Computed values

amorphous InGaZnO4 containing an O_i defect, relative to (1/2)O2 with E_F at the CB minimum, site whose relaxed q = 0 state is a peroxy group, bonds in Å: first O to Ga 1.88 and Zn 2.07, second O to Zn 2.00 and 2.22 by DFT-r2SCAN (remark: a learned potential made the glass; not checked against measurements, and a related check on crystals missed; a single hole may be bound too weakly; one site in one model) → defect formation energy E^f[X^q] for q = -1 0.29 eV
CCHCHCHC(C)CHC adsorbed on CN-precovered Ru(0001) with 2.0 CN per nm², 1.02 nm² surface supercell by optB88-vdW//rev-vdW-DF2 (remark: the same calculation in rev-vdW-DF2 missed its lab check on clean surfaces) → formation energy (reference species: CH4(g), H2(g)) 7.65 eV, ΔE_ads relative to the clean surface (positive = weaker adsorption) 0.11 eV
AlH adsorbed on the Mo (110) facet by RPBE//rev-vdW-DF2 (remark: the same calculation in rev-vdW-DF2 missed its lab check; some starts fell apart, so it may be short-lived) → formation energy relative to Al(s) and H2(g) -0.57 eV